DFT results

When WO₂F (C2/c) is calculated with r2SCAN+U, the MFP above which phonons contribute half of κL at 300 K from the Boltzmann transport equation with r²SCAN+U is 11.6 nm, the four-phonon contribution to the total scattering rate of heat-carrying phonons at 300 K (BTE, r2SCAN+U) is 13.8 % and the fraction of bulk lattice thermal conductivity retained at a grain size of 50 nm (300 K, r2SCAN+U) is 78.8 %.

When La2NiTiO6 (P21/c) is calculated with r2SCAN+U, the MFP above which phonons contribute half of κL at 300 K from the Boltzmann transport equation with r²SCAN+U is 74.3 nm and the four-phonon contribution to the total scattering rate of heat-carrying phonons at 300 K (BTE, r2SCAN+U) is 5.0 %.

We ran r2SCAN+U on CoAs2O6 (P-31m) and found that its MFP above which phonons contribute half of κL at 300 K from the Boltzmann transport equation with r²SCAN+U is 49.7 nm and its four-phonon contribution to the total scattering rate of heat-carrying phonons at 300 K (BTE, r2SCAN+U) is 4.3 %.

When Nb₄VO₁₂ (P1) is calculated with r2SCAN+U, the MFP above which phonons contribute half of κL at 300 K from the Boltzmann transport equation with r²SCAN+U is 31.8 nm and the four-phonon contribution to the total scattering rate of heat-carrying phonons at 300 K (BTE, r2SCAN+U) is 6.6 %.

When Fe₂GeO₅ (P-1) is calculated with r2SCAN+U, the MFP above which phonons contribute half of κL at 300 K from the Boltzmann transport equation with r²SCAN+U is 77.3 nm and the four-phonon contribution to the total scattering rate of heat-carrying phonons at 300 K (BTE, r2SCAN+U) is 3.8 %.

When CuV₂O₆ (P-1) is calculated with r2SCAN+U, the MFP above which phonons contribute half of κL at 300 K from the Boltzmann transport equation with r²SCAN+U is 6.0 nm and the four-phonon contribution to the total scattering rate of heat-carrying phonons at 300 K (BTE, r2SCAN+U) is 16.0 %.

When CuCrO₄ (P-1) is calculated with r2SCAN+U, the MFP above which phonons contribute half of κL at 300 K from the Boltzmann transport equation with r²SCAN+U is 18.8 nm, the four-phonon contribution to the total scattering rate of heat-carrying phonons at 300 K (BTE, r2SCAN+U) is 14.8 % and the fraction of bulk lattice thermal conductivity retained at a grain size of 50 nm (300 K, r2SCAN+U) is 66.5 %.

When KGdCuO₃ (C2/m) is calculated with r2SCAN+U, the MFP above which phonons contribute half of κL at 300 K from the Boltzmann transport equation with r²SCAN+U is 34.6 nm and the four-phonon contribution to the total scattering rate of heat-carrying phonons at 300 K (BTE, r2SCAN+U) is 5.4 %.

We ran r2SCAN+U on FeZrSbO₆ (P312) and found that its MFP above which phonons contribute half of κL at 300 K from the Boltzmann transport equation with r²SCAN+U is 60.6 nm and its four-phonon contribution to the total scattering rate of heat-carrying phonons at 300 K (BTE, r2SCAN+U) is 2.7 %.

When MgMn₂Rh₂O₈ (Imm2) is calculated with r2SCAN+U, the MFP above which phonons contribute half of κL at 300 K from the Boltzmann transport equation with r²SCAN+U is 163.6 nm and the four-phonon contribution to the total scattering rate of heat-carrying phonons at 300 K (BTE, r2SCAN+U) is 2.3 %.

We ran r2SCAN+U on Fe2SiO4 (Pnma) and found that its MFP above which phonons contribute half of κL at 300 K from the Boltzmann transport equation with r²SCAN+U is 16.9 nm and its four-phonon contribution to the total scattering rate of heat-carrying phonons at 300 K (BTE, r2SCAN+U) is 9.3 %.

We ran r2SCAN+U on MnFe₃O₅ (Cmcm) and found that its MFP above which phonons contribute half of κL at 300 K from the Boltzmann transport equation with r²SCAN+U is 16.1 nm and its four-phonon contribution to the total scattering rate of heat-carrying phonons at 300 K (BTE, r2SCAN+U) is 9.3 %.

We ran r2SCAN+U on Cu₆CrO₈Cl (Fm-3m) and found that its MFP above which phonons contribute half of κL at 300 K from the Boltzmann transport equation with r²SCAN+U is 45.0 nm and its four-phonon contribution to the total scattering rate of heat-carrying phonons at 300 K (BTE, r2SCAN+U) is 11.1 %.

We ran r2SCAN+U on Cu₃VO₆ (Cmc2₁) and found that its MFP above which phonons contribute half of κL at 300 K from the Boltzmann transport equation with r²SCAN+U is 2.4 nm and its four-phonon contribution to the total scattering rate of heat-carrying phonons at 300 K (BTE, r2SCAN+U) is 39.0 %.

We ran r2SCAN+U on MnTeO3 (Pnma) and found that its MFP above which phonons contribute half of κL at 300 K from the Boltzmann transport equation with r²SCAN+U is 12.8 nm and its four-phonon contribution to the total scattering rate of heat-carrying phonons at 300 K (BTE, r2SCAN+U) is 8.3 %.

We ran r2SCAN+U on Fe4O3F5 (Cmcm) and found that its MFP above which phonons contribute half of κL at 300 K from the Boltzmann transport equation with r²SCAN+U is 19.0 nm and its four-phonon contribution to the total scattering rate of heat-carrying phonons at 300 K (BTE, r2SCAN+U) is 8.5 %.

We ran r2SCAN+U on FeTi2O2(PO4)2 (P21/c) and found that its MFP above which phonons contribute half of κL at 300 K from the Boltzmann transport equation with r²SCAN+U is 14.1 nm and its four-phonon contribution to the total scattering rate of heat-carrying phonons at 300 K (BTE, r2SCAN+U) is 8.8 %.

We ran r2SCAN+U on Pr₂MnTiO₆ (P2₁/c) and found that its MFP above which phonons contribute half of κL at 300 K from the Boltzmann transport equation with r²SCAN+U is 51.3 nm and its four-phonon contribution to the total scattering rate of heat-carrying phonons at 300 K (BTE, r2SCAN+U) is 6.0 %.

When Mn2TiO4 (P4322) is calculated with r2SCAN+U, the MFP above which phonons contribute half of κL at 300 K from the Boltzmann transport equation with r²SCAN+U is 95.2 nm, the four-phonon contribution to the total scattering rate of heat-carrying phonons at 300 K (BTE, r2SCAN+U) is 6.0 % and the fraction of bulk lattice thermal conductivity retained at a grain size of 50 nm (300 K, r2SCAN+U) is 43.6 %.

When CeNi(BO₃)₂ (R-3) is calculated with r2SCAN+U, the MFP above which phonons contribute half of κL at 300 K from the Boltzmann transport equation with r²SCAN+U is 33.8 nm and the four-phonon contribution to the total scattering rate of heat-carrying phonons at 300 K (BTE, r2SCAN+U) is 4.8 %.

We ran r2SCAN+U on spinel Ni₂GeO₄ and found that its MFP above which phonons contribute half of κL at 300 K from the Boltzmann transport equation with r²SCAN+U is 180.8 nm and its four-phonon contribution to the total scattering rate of heat-carrying phonons at 300 K (BTE, r2SCAN+U) is 3.1 %.

We ran r2SCAN+U on CrSb₃(PO₄)₆ (R3) and found that its MFP above which phonons contribute half of κL at 300 K from the Boltzmann transport equation with r²SCAN+U is 6.5 nm and its four-phonon contribution to the total scattering rate of heat-carrying phonons at 300 K (BTE, r2SCAN+U) is 26.8 %.

When AlMoO₃ (P2₁/m) is calculated with r2SCAN+U, the MFP above which phonons contribute half of κL at 300 K from the Boltzmann transport equation with r²SCAN+U is 114.9 nm and the four-phonon contribution to the total scattering rate of heat-carrying phonons at 300 K (BTE, r2SCAN+U) is 3.8 %.

We ran r2SCAN+U on Fe₂P₂O₇ (P2₁/c) and found that its MFP above which phonons contribute half of κL at 300 K from the Boltzmann transport equation with r²SCAN+U is 3.2 nm and its four-phonon contribution to the total scattering rate of heat-carrying phonons at 300 K (BTE, r2SCAN+U) is 22.2 %.